Computed values

When the gas-phase dissociative ionization e⁻ + Ni(CO)2(PMe3) → Ni(CO)2⁺ + PMe3 + 2 e⁻ is calculated with r2SCAN-D4//ωB97X-D3(BJ) (remark: not checked against measurements; the double hybrid and the other functionals disagree), the minimum energy thermochemically required for the reaction at 0 K is 10.08 eV. We ran ωB97M-V//ωB97X-D3(BJ) on the reactant complex for gas-phase abstraction from Zn(C₂H₅)₂ by atomic chlorine to give Zn(C₂H₄)(C₂H₅) and HCl (calculated as a doublet) (remark: not checked against measurements) and found that its ΔH(298 K) relative to separated reactants is -206.1 kJ/mol. When an O atom (neighbours Ga at 1.86 Å (which has 4 O), Ga at 1.90 Å (4 O), Zn at 2.10 Å (4 O)) in amorphous InGaZnO₄ cooled from the melt at 270 K/ps (defect-free, melt-quenched sample 8) is calculated with HSE06 ΔSCF on r2SCAN geometries (remark: not checked against measurements; a learned potential made the glass), the oxygen 1s core-level binding energy minus its mean value in the film without defects is 0.78 eV. When the etch reaction 1/2 In2O3(s) + 3 HCl(g) + 2 NMe3(g) → InCl3(NMe3)2(g) + 1.5 H2O(g) of In₂O₃ in its bulk form in Ia-3 is calculated with rev-vdW-DF2//r2SCAN+rVV10 (remark: only r2SCAN+rVV10 has a lab check's verdict), the overall reaction energy per removed atom is -2.76 eV. When the etch step SF4(g) → F (on 1 Ti) + SF3 (on 1 O) (SF4 breaking its S-F bond) on clean TiO₂ anatase (101) (cell area 1.16 nm²) is calculated with r2SCAN+rVV10 (remark: not checked against measurements; no saddle was found; the barrier from the intact adsorbed state is unknown), the activation energy Ea referenced to the path's starting point is 0.00 eV. When an In atom (neighbours O at 2.06, 2.09, 2.10, 2.22 and 2.35 Å; nearest metal Ga at 3.12 Å) in amorphous In-Ga-Zn-O (In:Ga:Zn = 2:1:1) (defect-free, melt-quenched sample 4) is calculated with r2SCAN ΔSCF (remark: not checked against measurements; a learned potential made the glass), the indium 3d core-level binding energy minus its mean value in the film without defects is 0.14 eV. When the ligand transfer F* + Si(CH3)3(NMe2) → NMe2* + SiF(CH3)3, which hands NMe2 to a top Zr atom (originally bonded to 6 F) on β-ZrF₄(100) slab (1.54 nm² supercell) is calculated with ωB97M-V//r2SCAN+rVV10 (remark: r2SCAN+rVV10 missed its lab check on barriers; a lower path may exist), the intrinsic barrier from the adsorbed state is 1.50 eV, the apparent activation barrier relative to the separated reactants is -0.26 eV, the activation energy of the reverse reaction, measured from the adsorbed products is 0.89 eV and the highest overall barrier between any state and a later state, with the desorption step counted is 1.50 eV. When the gas-phase dissociation BH2Ph⁻ → BHPh⁻ + H is calculated with ωB97M-V//ωB97X-D3(BJ) (remark: not checked against measurements), the D(0 K) is 4.36 eV. When an H atom (of a hydroxyl; nearest O at 0.991 and 1.78 Å; its O has Ga at 2.05 Å (which has 5 O), In at 2.28 Å (5 O), In at 2.34 Å (6 O)) at interstitial H (charge +1; as a hydroxyl; nearest metals Ga at 2.4 Å, Zn at 2.6 Å, In at 2.6 Å, Ga at 2.7 Å and Zn at 2.9 Å) in amorphous In-Ga-Zn-O (In:Ga:Zn = 1:3:2) is calculated with DFT-r2SCAN (remark: such values missed their lab check, which had only other elements; a learned potential made the glass), the ²H quadrupole coupling constant C_Q is 0.216 MHz and the asymmetry parameter η of the electric field gradient tensor is 0.10. We ran r2SCAN-D4//PBE0-D3(BJ) on the gas-phase reaction InMe2(SiMe3) → InMe2 + SiMe3 (remark: not checked against measurements) and found that its bond dissociation enthalpy at 298 K is 232.5 kJ/mol. When the gas-phase protolysis WF6 + CH3CH(CH3)OH → W(CH3CH(CH3)O)F5 + HF is calculated with r2SCAN-D4//ωB97X-D3(BJ) (remark: the same calculation in ωB97M-V missed its lab check on transition metals' reaction enthalpies), the heat of reaction ΔH at 298 K is -20.2 kJ/mol. When Y replacing Zn (Y_{Zn}) in ordered inverse spinel Zn₂SnO₄ in P4₁22, #91 (at the 4c position, 4 × O at ⟨d⟩ = 1.99 Å) is calculated with DD-RSH-CAM, the minimum Y–O interatomic distance in charge state +1 is 2.10 angstrom and the displacement of Y from the lattice site in charge state +1 is 0.02 angstrom. When bis(ethylcyclopentadienyl)ruthenium adsorbed on a full inhibitor layer of methanesulfonic acid (bound by MeSO3H + OH* → CH3SO3* + H2O; 0.7 per nm²) on methylated amorphous SiO₂ with 2.8 Si-CH₃/nm² and 1.4 OH/nm² (model of SiOCH) (surface cell area 1.45 nm², p = 10 Pa) is calculated with transition-state theory on r2SCAN+rVV10 (remark: not checked against measurements; one patch of a glass that a learned potential made; the slab may have a lower form; with estimated vibrations), the log₁₀ of the equilibrium fractional surface coverage of the undissociated molecule at 250 °C, reactions excluded is -8.9. We ran HSE06 on r2SCAN geometries on an In atom (with a share of the trapped electrons; neighbours O at 2.11, 2.13 and 2.18 Å; nearest metal In at 2.87 Å; 6.32 Å from the defect) at interstitial H (charge -1; as a hydroxyl; nearest metals Ga at 2.6 Å, In at 2.6 Å, Ga at 2.6 Å, In at 2.7 Å and Ga at 3.1 Å) in amorphous In-Ga-Zn oxide (In:Ga:Zn = 2:2:1) (remark: such values missed their lab check, which had only other elements; a learned potential made the glass; it may ionize in a larger cell; metals trap two of the electrons, and in HSE06 such forms are almost never as stable as charge +1) and found that its ¹¹⁵In quadrupolar coupling constant C_Q is -309 MHz and its asymmetry parameter η of the electric field gradient tensor is 0.13. We ran a collision-limit estimate on r2SCAN-D4//PBE0-D3(BJ) on the gas-phase reaction SnI → Sn + I (remark: not checked against measurements; spin-orbit coupling is treated only roughly) and found that its upper bound on log10(k∞/s⁻¹) at 200 °C is -14.9, its upper bound on log10(k∞/s⁻¹) at 300 °C is -9.9 and its upper bound on log10(k∞/s⁻¹) at 400 °C is -6.4. When Ge replacing Mg (Ge_{Mg}) in MgO in Fm-3m, #225 (charge-state-specific ground-state geometry) is calculated with DFT-HSE06 (remark: not checked against measurements), the V_rel (q = +2, EF = VBM) is 1.2 Å3, the charge-state +2 relaxation volume, Fermi level pinned to the conduction band edge is 21.8 Å3, the slope of defect formation energy vs. (001) biaxial tensile strain, charge state +2, Fermi level at VBM is -17 meV/% and the dE_f/dε (uniaxial stress ∥ [110], tensile ε > 0, q = +2, EF = E_VBM) is -8 meV/%. We ran rev-vdW-DF2//r2SCAN+rVV10 on (2,4-dimethylpentadienyl)(ethylcyclopentadienyl)ruthenium adsorbed on a full inhibitor layer of trimethoxy(propyl)silane (bound by Si(nPr)(OMe)3 → SiC6H15O3* + ½ H2; 1.9 per nm²) on bare Ru(0001) (1.57 nm² cell) (remark: not checked against measurements) and found that its non-dissociative adsorption energy (negative if bound) is -0.63 eV. When the surface reaction SiBrCl₂_ads → SiBrCl_ads + Cl_ads on C54-type TiSi₂(131) terminated by both Si and Ti atoms (axis convention a < b < c) is calculated with harmonic transition-state theory on optB88-vdW//rev-vdW-DF2 (remark: the same calculation in rev-vdW-DF2 missed its lab check on barriers), the decadic logarithm of the forward rate coefficient in s⁻¹ at 200 °C is 10.9, the decadic logarithm of the forward rate coefficient in s⁻¹ at 300 °C is 11.1, the decadic logarithm of the forward rate coefficient in s⁻¹ at 400 °C is 11.4 and the log10 of the site-normalized backward rate constant in s⁻¹ at unit coverages, 300 °C is 0.9. We ran r2SCAN+rVV10 with PBEsol's Born charges and ε∞ on the 8-formula-unit anatase TiO₂ cell containing 2 substitutional Sc_Ti and 2 interstitial H_i (most stable ordering identified (P-1), optimized at zero stress, undistorted anatase axes labeled so that a ≤ b, single-domain state at 0 K and fixed strain) (remark: this method missed its lab check) and found that its large-signal εr (E ∥ b, ±1 MV/cm) is 45.7, its electric-field-induced polarisation in the b direction under 1 MV/cm is 3.95 μC cm⁻² and its b-axis energy storage density (ESD) at 1 MV/cm is 1.95 J/cm³. We ran PBE0-D3(BJ)//ωB97X-D3(BJ) on the gas-phase ligand exchange Cu(acac)2 + AlH(CH3)2 → CuH(acac) + Al(acac)(CH3)2 (acac: acetylacetonate) (remark: not checked against measurements) and found that its heat of reaction ΔH at 298 K is -108.3 kJ/mol. We ran r2SCAN with semicore states on a Zn atom (bonded to 4 O at 1.92 to 2.03 Å) in amorphous In-Ga-Zn-O (In:Ga:Zn = 5:1:6) (defect-free, melt-quenched sample 4) (remark: such values missed their lab check; a learned potential made the glass) and found that its ⁶⁷Zn NMR quadrupolar coupling parameter C_Q is 16.7 MHz. We ran PBEsol on r2SCAN geometries on vacancy-assisted Si migration in RuAl in Pm-3m, #221 (substituting for Al, as a complex with a vacant Al site) (remark: the same calculation in r2SCAN missed its lab check; a structure wasn't relaxed in its final electronic state; an upper bound; the vacancy wasn't relaxed in its final electronic state) and found that its diffusion activation energy at constant vacancy concentration is 3.14 eV. When the reaction CH2OH* → CHOH* + H* on Si-terminated NbSi2(10-12) is calculated with RPBE//rev-vdW-DF2, the forward barrier Ea,fwd, referenced to the adsorbed reactant is 0.96 eV. When the electron-induced dipolar dissociation of gaseous InF(NH₂) into F⁻ and In(NH₂)⁺ is calculated with r2SCAN-D4//ωB97X-D3(BJ) (remark: not checked against measurements), the minimum energy thermochemically required for the reaction at 0 K is 7.91 eV. We ran DFT-r2SCAN on a Zn atom (bonded to 5 O; 3.78 Å from the defect) at an O vacancy (charge 0; the missing O was bonded to 1 In, 1 Ga and 2 Zn; nearest metals Ga at 1.7 Å, Zn at 1.7 Å, Zn at 1.9 Å, In at 2.8 Å and Ga at 3.5 Å) in amorphous In-Ga-Zn oxide (In:Ga:Zn = 1:3:6) (remark: such values missed their lab check; a learned potential made the glass) and found that its ⁶⁷Zn NMR quadrupolar coupling parameter C_Q is 14.1 MHz and its asymmetry parameter η of the electric field gradient tensor is 0.27. When the BH(OH₂) + H⁺ + 2e⁻ channel in the electron ionization of gas-phase BH₂(OH₂) is calculated with ωB97M-V//ωB97X-D3(BJ) (remark: not checked against measurements; a structure keeps a stray imaginary mode; the neutral has a lower form), the minimum energy thermochemically required for the reaction at 0 K is 17.15 eV. We ran HSE06-D3//r2SCAN+rVV10 on Co(CO)₃(NO) on the 2×1 reconstructed Si(100) surface terminated by one H per dimer atom (coverage 0.85 per nm², reacted: 1 of its O on 1 Si, its N on 1 Si, inserted into a surface bond, and in the surface 1 Si-Si bond opened) (remark: not checked against measurements; other products may be lower) and found that its adsorption energy with surface reaction, referenced to the gas-phase molecule (exothermic negative) is -0.90 eV. When substitutional Ru on the Rh site 0.8 Å below the Si-terminated (011) surface of MnP-type RhSi (lattice parameters b < a < c) is calculated with RPBE on rescaled rev-vdW-DF2 geometries (remark: the same calculation in rev-vdW-DF2 missed its lab check on pure metals), the E_sub (Ru replacing Rh, solid Ru and Rh as references) is 0.77 eV and the energy of segregation from the corresponding site 3.3 Å deep to this site (negative if favorable) is 0.19 eV. When Hf(OMe)4 adsorbed on bare Cu(111) (coverage 1.14 per nm², intact) is calculated with rev-vdW-DF2, the closest bonding distance of adsorbate Hf to surface Cu is 2.86 angstrom. We ran PBE0-D3(BJ)//ωB97X-D3(BJ) on the gas-phase dissociative ionization e⁻ + TiMe → Ti + CH3⁺ + 2 e⁻ (remark: not checked against measurements; a ground state's spin is unsure) and found that its minimum energy thermochemically required for the reaction at 0 K is 12.48 eV. When an oxygen divacancy (V_{O}–V_{O}) in baddeleyite-type HfO₂ (charge-state-specific ground-state geometry) is calculated with DFT-HSE06 (remark: the pair may not be bound; the supercell may bias an open shell's anisotropy; not checked against measurements), the ε(+2/+1) − E_VBM at ΔV/V = -1.5% (hydrostatic) is 3.593 eV, the ε(+2/+1) − E_VBM at ΔV/V = +1.5% (hydrostatic) is 3.685 eV, the ε(+2/+1) − E_VBM at -2% biaxial (001) strain is 3.647 eV, the ε(+2/+1) − E_VBM at +2% biaxial (001) strain is 3.682 eV, the CTL (+2/+1) referenced to the valence band edge at -1% strain, uniaxial loading along [100] is 3.638 eV and the CTL (+2/+1) referenced to the valence band edge at +1% strain, uniaxial loading along [100] is 3.626 eV. We ran DFT-r2SCAN on magnesium impurity at the CSL Σ3 (112)[1-10] symmetric tilt boundary in face-centred cubic aluminum (one solute per 0.78 nm² of GB, occupying the Al site that is most compressed) (remark: this method missed its lab check) and found that its energy change on moving the solute from a substitutional site in bulk Al to the segregation site is 0.00 eV.